| compound | case | method | remark | out-of-plane electric field in the film (magnitude) [MV/cm] |
|---|---|---|---|---|
| shorted MIM structure with nitrogen-terminated TiN(111) plates and a (100)-oriented P42/nmc HfO2 dielectric | 8 cation planes thick, clamped to the polar phase's lattice, pseudocubic indices, fourfold axis in the plane along the polar phase's long axis, rock-salt TiN strained to fit the film, abrupt single-domain model | RPBE on r2SCAN+rVV10 geometries | not checked against measurements; an electrode reconstructed | 0.3 |
| shorted capacitor of monoclinic (P21/c) ZrO2 (001) between RuAl(110) electrodes | 8 cation planes thick, clamped to the polar phase's lattice, twofold axis a along the polar phase's long axis, CsCl-type RuAl strained to fit the film, abrupt single-domain model | LDA on r2SCAN+rVV10 geometries | not checked against measurements | 0.5 |